- a-InGaZnO₄ (6.9 OH/nm²), Zr atom (in C12H33N4Zr; bonded to 4 N, and to 2 O of the surface) of reacted Zr(NEtMe)4 (turned into C12H33N4Zr (with H from the slab, on Ga and O)), adsorbed at a surface density of 0.43 × 10¹⁴ per cm²: r2SCAN+rVV10 (remark: one small patch, and a learned potential made the glass; the surface is metastable, as it has a lower form; other products may be lower) shortest bond length Zr-N 2.09 Å, longest bond length Zr-N 2.44 Å, shortest bond length Zr-O (to the surface) 2.08 Å, longest bond length Zr-O (to the surface) 2.18 Å, height above the adsorbate-free surface's top heavy atom 1.2 Å
- hexagonal lanthanum sesquioxide (P3̄m1), pair made of a Sr-for-La substitution and a H interstitial defect, charge 0, atom: O with 1 H at 0.98 Å, 5 La at 2.72 to 2.95 Å and 1 Sr at 2.97 Å, 1.0 Å from the defect: HSE06 ΔSCF on r2SCAN geometries (remark: such values missed their lab check) core-level O 1s binding-energy shift (relative to the same site in the perfect crystal) 2.86 eV, core-level O 1s binding-energy shift (relative to the mean over O's sites in the perfect crystal) 2.60 eV
- (0001) surface of β-Si₃N₄ with 6.0 F/nm² and 6.0 NH/nm², O atom (bonded to N and Si of the surface) of adsorbed atomic O, adsorbed at a surface density of 0.67 × 10¹⁴ per cm²: HSE06 ΔSCF on r2SCAN+rVV10 geometries (remark: not checked against measurements; a bond of the surface opens) core-level O 1s binding-energy shift (relative to O bonded to 2 H in gaseous H2O) -2.07 eV
- the gas-phase ligand exchange SiF3CH2CH3 + Zn(C2H5)2 → SiF2(CH2CH3)2 + Zn(C2H5)F: transition-state theory with Eckart tunneling on ωB97M-V//ωB97X-D3(BJ) (remark: not checked against measurements) log10 of the rate constant in cm³ molecule⁻¹ s⁻¹ (100 °C, high-pressure limit) -30.1, log10 of the rate constant in cm³ molecule⁻¹ s⁻¹ (200 °C, high-pressure limit) -27.1, log10 of the rate constant in cm³ molecule⁻¹ s⁻¹ (300 °C, high-pressure limit) -25.2, log10 of the rate constant in cm³ molecule⁻¹ s⁻¹ (400 °C, high-pressure limit) -23.7
- the gas-phase abstraction Cu(iPr-amd) + O → Cu(CH3CH(CH3)NC(CH2)NCH(CH3)CH3) + OH, iPr-amd: N,N'-diisopropylacetamidinate: transition-state theory with Eckart tunneling on PW6B95-D3(BJ)//ωB97X-D3(BJ) (remark: not checked against measurements; in ωB97M-V at 300 °C it's limited by collisions, so only an upper bound; overstated, as the saddle lies below the reactants; the pair may be trapped as a complex) log10 of the rate constant in cm³ molecule⁻¹ s⁻¹ (100 °C, high-pressure limit) -9.2, log10 of the rate constant in cm³ molecule⁻¹ s⁻¹ (200 °C, high-pressure limit) -9.2, log10 of the rate constant in cm³ molecule⁻¹ s⁻¹ (300 °C, high-pressure limit) -9.1, log10 of the rate constant in cm³ molecule⁻¹ s⁻¹ (400 °C, high-pressure limit) -9.1
- cubic gold dialuminide (Fm3̄m), freestanding 1.49-nm-thick (110)-oriented thin film, number of atomic layers: 7, T: 300 K, transport axis: [001]: PBEsol on rescaled r2SCAN geometries (remark: not checked against measurements) ballistic conductance per width 12.4 G₀/nm, ballistic conductance per cross-sectional area 0.645 ×10¹⁵ S/m², ratio to the bulk's ballistic conductance per area 0.869, ratio to the bulk's conductivity (at the same constant relaxation time) 0.615
- CaF₂ surface with (111) orientation, ligand transfer F* + Hacac → acac* + HF, which hands acac to a top Ca atom (originally bonded to 7 F), surface unit cell of 1.52 nm²: RPBE//r2SCAN+rVV10 (remark: r2SCAN+rVV10 missed its lab check on barriers; a lower path may exist) activation barrier (from the adsorbed state) 0.80 eV, transition-state energy (relative to the separated reactants) 0.96 eV, reverse barrier (from the adsorbed products) -0.01 eV, overall barrier (largest rise from any state to a later one, desorption included) 1.27 eV
- 3C-gallium monophosphide, Ge-for-P substitution, charge -1, atom: Ga with 1 Ge at 2.37 Å and 3 P at 2.37 Å, 2.4 Å from the defect: PBEsol ΔSCF on r2SCAN geometries (remark: such values missed their lab check, which had only other elements; one k-point can split like atoms by about 0.3 eV) core-level Ga 2p binding-energy shift (relative to the perfect crystal) -0.68 eV
- orthorhombic ordered Mg₀.₅Zn₀.₅O (Pmc2₁), Pt-for-Zn substitution, ordered phase of the alloy: r2SCAN with HSE06 band edges (remark: a charge may not be stable) lowest stable charge -2 e
- amorphous oxide with a metal composition of In:Ga:Zn = 10:1:1, O atom (bonded to 3 In; 3.05 Å from the defect) at interstitial H (charge +1; as a hydroxyl; nearest metals In at 2.8 Å, In at 2.9 Å, In at 2.9 Å, In at 3.0 Å and In at 3.0 Å): LAK on r2SCAN geometries (remark: such values missed their lab check; a learned potential made the glass; includes a lasting rearrangement of the glass) quadrupole coupling C_Q of ¹⁷O 4.64 MHz
- cubic elemental silicon (Fd3̄m), substitutional Nb on the Si site at the 90° Shockley partial dislocation, Burgers vector 1/6⟨112⟩, line along ⟨110⟩, glide plane (111), core structure: glide set, with the single-period reconstruction, one defect per 15.4 Å of line: r²SCAN distance from Nb to its nearest atom (at the core, charge 0) 2.53 Å, Löwdin charge of Nb (at the core, charge 0) 0.39 e, Hirshfeld moment of Nb (at the core, charge 0) 0.53 μB, distance of its best site from the core's centre (charge 0) 0.9 Å, excess Voronoi volume of its best site in the clean core (charge 0) -1.2 %
- amorphous Ga-Zn mixed oxide with a molar Ga-to-Zn ratio of 5:1, Ga atom (bonded to 5 O; 2.48 Å from the defect) at an O vacancy holding two H (charge +2; as one H on metal and a hydroxyl; the missing O was bonded to 3 Ga; nearest metals Ga at 1.9 Å, Ga at 2.0 Å, Ga at 2.1 Å, Zn at 3.0 Å and Ga at 3.1 Å): r²SCAN (remark: such values missed their lab check; a learned potential made the glass) quadrupole coupling C_Q of ⁷¹Ga 14.9 MHz, field-gradient asymmetry η 0.62